Calculated properties

Q: What does GGA-PBEsol give for TiGa (space group P4/nmm)?
A: The density of states within about 0.2 eV of the Fermi level is 0.904 states/eV per atom and the mean Fermi velocity is 2.716 10⁵ m/s.

Q: What does LDA give for a 2D sheet of Re$_{2}$Te$_{3}$S (on the lattice of W2Te3S)?
A: The density of states within about 0.2 eV of the Fermi level is 0.407 states/eV per atom.

Q: What does GGA-PBE give for NiZrP2 (space group P4/nmm)?
A: The density of states within about 0.2 eV of the Fermi level is 0.438 states/eV per atom, the shear modulus (Hill average) is 79.53 GPa, the Young's modulus (Hill average) is 203.5 GPa, the elastic constant C11 is 257.3 GPa, the elastic constant C12 is 93.10 GPa and the elastic constant C13 is 109.5 GPa.

Q: What does revPBE give for a 2D sheet of ReMoTe$_{4}$?
A: The density of states within about 0.2 eV of the Fermi level is 0.366 states/eV per atom.

Q: What does revTPSS give for W$_{3}$GeSi$_{5}$ (space group Cm) (+3% uniaxial strain along [010], other dimensions held) (remark: doubtful)?
A: The density of states within about 0.2 eV of the Fermi level is 0.098 states/eV per atom.

Q: What does GGA-PBE give for CuNiCo$_{2}$ (space group Pmm2) (-3.6% biaxial strain in the (001) plane)?
A: The density of states within about 0.2 eV of the Fermi level is 1.005 states/eV per atom, the mean Fermi velocity is 2.589 10⁵ m/s, the spin polarisation near the Fermi level is -67.70 % and the largest spin moment on one atom is 1.619 μB.

As measured, unstrained TiN (Fm-3m) has a Young's modulus of 350 GPa. As measured, unstrained TiN (cubic, Fm-3m) has a shear modulus of 192 GPa, a C11 of 631 GPa and a C12 of 165 GPa.
Task: estimate the optB88-vdW result for TiN (space group Fm$\bar{3}$m) (on the lattice of HfN).
Answer: density of states within about 0.2 eV of the Fermi level 0.584 states/eV per atom, mean Fermi velocity 5.445 10⁵ m/s, shear modulus (Hill average) 100.3 GPa, Young's modulus (Hill average) 229.3 GPa, elastic constant C11 196.8 GPa and elastic constant C12 62.23 GPa

Task: estimate the r²SCAN result for VTa$_{3}$C$_{4}$ (space group Pm$\bar{3}$m).
Answer: density of states within about 0.2 eV of the Fermi level 0.418 states/eV per atom

Task: estimate the GGA-PBEsol result for Zr$_{2}$As$_{3}$Se (space group P4mm).
Answer: density of states within about 0.2 eV of the Fermi level 0.217 states/eV per atom

Q: What does GGA-PBE give for Co$_{3}$Ti$_{3}$GeSi$_{2}$ (space group P$\bar{6}$)?
A: The density of states within about 0.2 eV of the Fermi level is 0.749 states/eV per atom.

Task: estimate the LDA result for MoHfSeTe$_{3}$ (space group P3m1) (-1% biaxial strain in the (0001) plane).
Answer: density of states within about 0.2 eV of the Fermi level 0.364 states/eV per atom

Task: estimate the r2SCAN+D3(BJ) result for CuIn (space group P3m1).
Answer: density of states within about 0.2 eV of the Fermi level 0.367 states/eV per atom and mean Fermi velocity 9.157 10⁵ m/s

Task: estimate the WC result for Cs2BaHfS4 (space group P-3m1).
Answer: density of states within about 0.2 eV of the Fermi level 0.838 states/eV per atom

Task: estimate the GGA-PBEsol result for a 2D sheet of FeMnP$_{2}$O$_{6}$.
Answer: density of states within about 0.2 eV of the Fermi level 0.458 states/eV per atom and spin polarisation near the Fermi level -99.92 %

Q: What does GGA-PBE give for CuTi (space group Amm2) (-1% uniaxial strain along [100])?
A: The density of states within about 0.2 eV of the Fermi level is 1.053 states/eV per atom, the energy relative to the unstrained cell is 0.597 meV/atom and the uniaxial stress, positive in tension is -1.121 GPa.

Task: estimate the RPBE result for AuNi3In2 (space group P-6m2) (remark: doubtful).
Answer: density of states within about 0.2 eV of the Fermi level 0.571 states/eV per atom